crystal & symmetry & case & theory & remark & result \\
\hline
amorphous multicomponent oxide with In, Ga and Zn cations in a mole ratio of 3:2:1 & - & Ga atom (bonded to 4 O; 3.48 Å from the defect) at an O vacancy holding one H (charge -1; as H on metal; the missing O was bonded to 4 In; nearest metals In at 1.9 Å, In at 2.1 Å, In at 2.4 Å, In at 2.9 Å and Ga at 3.5 Å) & LAK on r2SCAN geometries & such values missed their lab check; a learned potential made the glass; it may ionize in a larger cell; metals trap two of the electrons, and in HSE06 such forms are almost never as stable as charge +1 & nuclear quadrupole coupling constant C_Q of ⁷¹Ga 22.1 MHz \\
alpha-quartz SiO$_2$ & P3$_2$21 & (Ga$_{Si}$ + Li$_{i}$) complex, charge 0 & r2SCAN & - & mean Bader charge on 2 Si atoms at 3.7 Å from the defect centre 3.25 e; Bader effective charge of an individual Si atom at a distance of 3.9 Å from the defect center 3.25 e; Bader effective charge of an individual Si atom at a distance of 4.0 Å from the defect center 3.26 e \\